DFT results

intermetallic Gd₃Ru₂IrGa₈ (Immm, No. 71) was studied in PBE+U, where its net spin moment equals 1.54 Bohr magnetons per atom.
intermetallic PtRhCo₂ (R3̄m, No. 166) was studied in DFT-PBE, where its net spin moment equals 1.14 Bohr magnetons per atom.
rutile VO2 (P42/mnm) (-1.2% biaxial strain in the (001) plane) was studied in revTPSS, where its net spin moment equals 0.33 Bohr magnetons per atom.
Sr2FeGaO5 (Fmmm) was studied in DFT-r2SCAN, where its net spin moment equals 0.00 Bohr magnetons per atom.
rhombohedral V₂O₃ (spin-polarized, FM) was studied in DFT-PBE, where its net spin moment equals 0.45 Bohr magnetons per atom.
intermetallic FePd₄ (R3̄m, No. 166) was studied in DFT-PBE, where its net spin moment equals 0.81 Bohr magnetons per atom.
Within DFT-PBE, intermetallic Ni₂ZnSn₆ (P4/mbm, No. 127) is found to have a net spin moment of 0.00 Bohr magnetons per atom.
CoF₂ (cobalt fluoride) (P4₂/mnm, No. 136) (+1.6% (001) biaxial strain) was studied in DFT (LDA), where its net spin moment equals 1.00 Bohr magnetons per atom.
Within DFT-PBE, V₂CoNiSi₂ (vanadium cobalt nickel silicide) (R3m, No. 160) is found to have a net spin moment of 0.11 Bohr magnetons per atom.
Within DFT-PBEsol, intermetallic Co₆AgNi (P6̄m2, No. 187) is found to have a net spin moment of 1.35 Bohr magnetons per atom.
Mn₂Sb₂Te₅ (P3̄m1, No. 164) (+1.5% shear, axes [11̄00] and [0001]) was studied in DFT (LDA), where its net spin moment equals 1.09 Bohr magnetons per atom.
CdMnTe2 (P4/mmm) was studied in DFT-PBEsol (remark: not the ground state), where its net spin moment equals 1.19 Bohr magnetons per atom.